Calculated properties

formula  symmetry  functional  remark  isotropic shear modulus [GPa]  Young's modulus (isotropic average) [GPa]  effective isotropic Poisson ratio  elastic stiffness c11 [GPa]  elastic stiffness c12 [GPa]  elastic stiffness c13 [GPa]
2H-stannic sulfide  -  optB86b-vdW  -  21.7  53.8  0.237  122  32.3  13.1
PbFeO(BO3)  Pnma  revPBE+D3  D3 may have made this false  35.9  91.8  0.278  66.8  33.4  66.3